Crystal; Space group; System; Theory; Remark; Result
carbon-doped penta-PdS2 monolayer, carbon on the sulfur site, free-standing; -; -; dielectric-dependent range-separated hybrid r2SCAN; such values missed their lab check; "transition level above valence band (0/-1) 2.62 eV; transition level below conduction band (0/-1) 0.14 eV; transition level relative to the vacuum level (0/-1) -3.91 eV"
B1 MgO; -; germanium-on-magnesium substitution (GeMg), lowest formation energy configuration for each q; DFT-HSE06; not checked against measurements; "transition level above valence band (+2/0) 4.10 eV; pressure coefficient of the transition level's height above the valence band (+2/0) 26 meV/GPa; pressure coefficient of the transition level's depth below the conduction band (+2/0) 38 meV/GPa"
interstitial hafnium within the layer of free-standing single-layer 1T-HfS2; -; -; dielectric-dependent range-separated hybrid r2SCAN; such values missed their lab check; "transition level above valence band (+2/+1) 1.78 eV; transition level below conduction band (+2/+1) 1.27 eV; transition level relative to the vacuum level (+2/+1) -5.71 eV"
cubic Y2O3; -; tin-on-yttrium substitution (SnY), at the 8a Wyckoff position with 6 O nearest neighbours, average distance 2.28 Å; r2SCAN with HSE06 band edges; "a charge may not be stable; the carriers may be the host's own; the host's gap may be too narrow; this method missed its lab check"; "transition level above valence band (-2/-3) 5.46 eV; transition level below conduction band (-2/-3) 0.20 eV"
α-TeO2; P41212, no. 92; hydrogen-on-oxygen substitution (HO); G0W0@r2SCAN + r2SCAN relaxation energies; "the host's gap may be too narrow; the carriers probably lie mostly on the host's atoms; not converged with the cell's size; not checked against measurements"; transition level above valence band (+1/-1) 3.13 eV
monoclinic As2Se3; P21/c; interstitial Ta; DD-RSH-CAM; "a lower state may be missing; spin-orbit coupling matters here, and is left out; less sure for a partly filled d or f shell; a charge may not be stable; this method missed its lab check"; "transition level above valence band (-1/-2) 2.14 eV; transition level below conduction band (-1/-2) 0.04 eV"
monoclinic HfO2; -; interstitial molybdenum (Mo_{i}); r2SCAN with HSE06 band edges; "a lower state may be missing; less sure for a partly filled d or f shell; an unsure finite-size correction; the carriers may be the host's own; a charge may not be stable; the host's gap may be too narrow"; "transition level above valence band (+6/+5) 0.42 eV; transition level below conduction band (+6/+5) 5.26 eV"
zincite (ZnO); -; zinc-site vacancy (VZn), spin magnetic moments of 2 and 1 μB in charge states 0 and -1, respectively; DFT-HSE06; -; "transition level above valence band (0/-1) 0.75 eV; transition level below conduction band (0/-1) 1.79 eV"
diamond cubic Si; Fd-3m; In on Si's site next to a vacancy of Si, net spin 2 μB at charge -1 and 1 μB at charge -2; DFT-HSE06; "it has rearranged away from the named sites; the spin is unsure"; "transition level above valence band (-1/-2) 1.12 eV; transition level below conduction band (-1/-2) 0.01 eV"
an adatom of Ti on free-standing monolayer 2H-WTe2; -; -; rev-vdW-DF2; such values missed their lab check; "transition level above valence band (+2/+1) -1.12 eV; transition level below conduction band (+2/+1) 2.21 eV; transition level relative to the vacuum level (+2/+1) -6.01 eV"
wurtzite CdSe; P63mc; Ta on Cd's site; r2SCAN+rVV10 with HSE06 band edges; "spin-orbit coupling matters here, and is left out; less sure for a partly filled d or f shell"; "transition level above valence band (+2/+1) 1.05 eV; transition level below conduction band (+2/+1) 0.53 eV"
rutile GeO2; P42/mnm, no. 136; copper-on-germanium substitution (CuGe), lowest formation energy configuration for each q; DFT-r2SCAN; not checked against measurements; "transition level above valence band (0/-1) 0.01 eV; pressure coefficient of the transition level's height above the valence band (0/-1) 1 meV/GPa; pressure coefficient of the transition level's depth below the conduction band (0/-1) 50 meV/GPa"
alpha-GaN; -; vacancy–scandium complex (VGa–ScGa), spin magnetic moments of 1 and 0 μB in charge states -2 and -3, respectively; DFT-HSE06; -; "transition level above valence band (-2/-3) 2.16 eV; transition level below conduction band (-2/-3) 1.05 eV"
vacancy of Sn beside a vacancy of S in free-standing monolayer 1T-SnS2; -; -; DFT-HSE06; "one charge is never the lowest in HSE06 (negative U); an unsure charge correction; a charge is only barely stable; such values missed their lab check"; "transition level above valence band (-1/-2) 2.29 eV; transition level below conduction band (-1/-2) 0.23 eV; transition level relative to the vacuum level (-1/-2) -5.15 eV"
monoclinic InGaZnO4; P2/m, no. 10; rhenium-on-gallium substitution (ReGa), ordered cation distribution, stable (not metastable) configuration for each charge state; DD-r2SCAN; not checked against measurements; "transition level above valence band (+4/+3) 0.76 eV; pressure coefficient of the transition level's height above the valence band (+4/+3) -42 meV/GPa; pressure coefficient of the transition level's depth below the conduction band (+4/+3) 65 meV/GPa"
monoclinic HfZrO4; Pc, no. 7; zirconium-site vacancy (VZr), N↑ − N↓ equivalent to 1 μB at q = -3 and 0 μB at q = -4, higher-lying local minimum at q = -4; HISS; "one charge is never the lowest (negative U); this method missed its lab check"; "transition level above valence band (-3/-4) 2.45 eV; transition level below conduction band (-3/-4) 4.05 eV"